First-principles data

Compound, Case, Theory, Remark, Relative free energy ΔG of the adduct IM1 at 25 °C (separated reactants taken as zero) [kJ mol⁻¹], "ΔG of TS2 vs. separated reactants (Ge–O formation, 25 °C) [kJ mol⁻¹]", Free energy of intermediate 2 (an adduct) with respect to the isolated reactants at 25 °C [kJ mol⁻¹], "Relative Gibbs energy of intermediate 3 (adduct, 25 °C, separated reactants = 0) [kJ mol⁻¹]", "Fourth transition-state free energy with respect to infinitely separated reactants (hydrogen transfer, 25 °C) [kJ mol⁻¹]", Gibbs free energy of the fourth intermediate (adduct) relative to the separated reactants at 25 °C [kJ mol⁻¹]
H3PO4-mediated Ge–O cleavage of GeF3-OSiH3 in water (cluster model for the oxide of SiGe), "3 additional explicit H₂O, etchant at 1 mol L⁻¹, associative reaction path", ωB97M-V/C-PCM//B3LYP-D4, this method missed its lab check, -20.3, -18.2, -56.9, -46.6, -31.2, -41.7